Task: estimate the DFT-LDA result for the (010) surface of Sc2Pt3Si2 (Pbam) (13.1 Å film).
Answer: electron work function 3.92 eV

Q: What does DFT (PBE) give for the (100) surface of PtBi2 (I4/mmm) (6.8 Å film)?
A: The electron work function is 4.17 eV.

Experiment gives CoSi (P213) a work function of 4.87 eV (polycrystal).
Task: estimate the DFT (PBE) result for the (001) surface of B20 CoSi (P213) (8.8 Å film).
Answer: electron work function 4.53 eV

Task: estimate the DFT (PBE) result for manganese phosphide(001) surface (Pnma) (11.6 Å thick) (remark: doubtful).
Answer: electron work function 5.19 eV

Task: estimate the DFT (PBE) result for Ti2CN(001) surface (Pmmn) (6.0 Å thick).
Answer: electron work function 3.84 eV

Task: estimate the optB88-vdW result for a (110) film of TaC (about 8 Å thick, with Ti for the outermost Ta).
Answer: electron work function 3.93 eV

Task: estimate the DFT-LDA result for Ti2CrN3(110) surface (I4/mmm) (4.2 Å thick).
Answer: electron work function 3.33 eV

Q: What does r2SCAN meta-GGA give for ordered W0.5Mo0.5Si2(110) surface (Cmme) (7.8 Å thick)?
A: The electron work function is 4.89 eV.

Task: estimate the vdW-DF-C09 result for L12 Ni3Fe(111) surface (Pm-3m) (8.1 Å thick).
Answer: electron work function 5.08 eV

Q: What does r2SCAN meta-GGA give for the (010) surface of Ti2SiGe (P21/m) (9.1 Å film)?
A: The electron work function is 3.97 eV.

Task: estimate the r2SCAN meta-GGA result for face-centered cubic actinium(110) surface (9.8 Å thick).
Answer: electron work function 2.71 eV

Task: estimate the DFT (PBE) result for Fe2P-type Pt2Ge(10-10) surface (P-62m) (11.8 Å thick).
Answer: electron work function 5.00 eV

Q: What does vdW-DF give for a (110) film of NiAl (about 8 Å thick, with Fe for the outermost Al)?
A: The electron work function is 4.31 eV.

Task: estimate the DFT (PBEsol) result for B1 indium nitride(001) surface (9.3 Å thick).
Answer: electron work function 4.32 eV

Q: What does PBE+D3(BJ) give for a two-dimensional structure of YZrCl2 (R3m) (1-layer slab) (remark: doubtful)?
A: The electron work function is 4.92 eV.

Q: What does DFT (PBEsol) give for a vanadium-on-Mo substitution in a sheet of molybdenum diselenide (doped with 14.3% vanadium)?
A: The electron work function is 5.41 eV.

Task: estimate the DFT (PBE) result for D023-ZrGa3(100) surface (I4/mmm) (8.0 Å thick).
Answer: electron work function 4.08 eV

Task: estimate the DFT-LDA result for Zr2Ga(101) surface (I4/mcm) (10.5 Å thick).
Answer: electron work function 3.89 eV

Experimentally, Te (P3121) has a work function of 4.72 eV.
Q: What does DFT (PBE) give for the (10-11) surface of trigonal Te (P3121) (12.8 Å film)?
A: The electron work function is 4.54 eV.

Q: What does DFT (PBE) give for Nb2CN(11-20) surface (R-3m) (7.8 Å thick)?
A: The electron work function is 3.74 eV.

Task: estimate the DFT (PBE) result for NbSiC2(11-20) surface (P63mc) (4.8 Å thick).
Answer: electron work function 4.06 eV

Q: What does DFT (PBEsol) give for the (001) surface of Ru2Ni2Cu (C2/m) (5.4 Å film)?
A: The electron work function is 5.02 eV.

Task: estimate the DFT (PBE) result for TiWGa6(010) surface (C2/m) (3.8 Å thick).
Answer: electron work function 4.00 eV

Task: estimate the DFT-LDA result for ordered Zr0.5Ti0.5Ge0.5Si1.5(100) surface (C2) (4.3 Å thick).
Answer: electron work function 4.24 eV